At the DFT (r2SCAN) level, CrFe₅Pd (space group R3m, no. 160) (remark: doubtful) shows a formation energy of 0.17 eV/atom. According to hybrid DFT (HSE06), PbBi₂S₄ (space group R-3m, no. 166) (-3% biaxial (0001) strain at constant perpendicular cell length) has a calculated band gap of 1.22 eV. According to MGGAC, WAgCoCu (space group F-43m) has a calculated band gap of 0.00 eV. At the DFT-PBEsol level, In2SnSe (space group Amm2) shows a volume of 32.6 Å³/atom.